Crystal	Space group	Case	Theory	Remark	Result
LN-type zinc metastannate	-	tin-site aluminum, substitution level 1/8	r²SCAN	-	lattice parameter a 5.235 Å; c lattice constant 13.97 Å; mean dopant-site bond length (CN = 6) 1.958 Å; relative variation of the volume per atom -2.179 %
Cs2Te	Pnma	-	PET-MAD-S 1.6 (machine-learned potential)	-	V/N 52.5 Å3/atom
(111)-oriented antifluorite diberyllium boride surface	-	13.2 Å slab	r2SCAN+D3(BJ)	-	E$_{vac}$ − E$_{F}$ 4.40 eV
Al$_{2}$SeS	No. 160	2D slab, 1-layer slab	PET-OMAD-S (machine-learned potential)	doubtful: it includes the strain energy of another functional's geometry	ΔE$_{f}$ -0.75 eV/atom
rock-salt aluminum arsenide	-	aluminum-site mercury, substitution level 1/16	GGA-PBEsol	-	electronic DOS in a window of about ±0.4 eV centered on the Fermi energy 0.400 states/eV per atom
HfSnS$_{2}$Se$_{2}$	No. 6	-	PBE+D3(BJ)	-	lowest Γ-point phonon frequency excluding acoustic modes (imaginary reported as negative) 50.98 cm-1
indium monosulfide (InS)	No. 12	2D slab, 5L	LDA	-	conduction-band effective mass 0.29 mₑ
gallium selenide (GaSe)	-	selenium-site arsenic in a sheet, substitution level 1/18	HSE06@PBE	-	ionization potential 5.84 eV